Computed values

At the r2SCAN+rVV10 level, amorphous P5Se68S27 (remark: a learned potential made the glass) shows an electronic dielectric constant of 6.28 and a total static dielectric constant of 7.71.
According to r2SCAN+rVV10, amorphous Si34Ge33Se33 (remark: a learned potential made the glass) has an electronic dielectric constant of 12.1 and a total static dielectric constant of 15.5.
At the r2SCAN+rVV10 level, amorphous Si₀.₅₂Al₀.₄₈OxNy (N/(N+O) = 0.16) (remark: a learned potential made the glass) shows an electronic dielectric constant of 2.76 and a total static dielectric constant of 7.06.
According to r2SCAN+rVV10, amorphous Si₀.₅₆Ge₀.₂₄Al₀.₂O₁.₉ (remark: a learned potential made the glass) has an electronic dielectric constant of 2.34 and a total static dielectric constant of 4.67.
According to r2SCAN+rVV10, amorphous Ti83Ta17 oxide (remark: a learned potential made the glass) has an electronic dielectric constant of 5.49 and a total static dielectric constant of 30.2.
At the r2SCAN+rVV10 level, amorphous Ta₀.₉₄Ga₀.₀₆O₂.₄₄ (remark: a learned potential made the glass) shows an electronic dielectric constant of 4.07 and a total static dielectric constant of 18.0.
According to r2SCAN+rVV10, amorphous Sb48Se52 (remark: a learned potential made the glass) has an electronic dielectric constant of 13.0 and a total static dielectric constant of 34.4.
At the r2SCAN+rVV10 level, amorphous Al₀.₆La₀.₄OxNy (N/(N+O) = 0.44) (remark: a learned potential made the glass) shows an electronic dielectric constant of 4.36 and a total static dielectric constant of 18.6.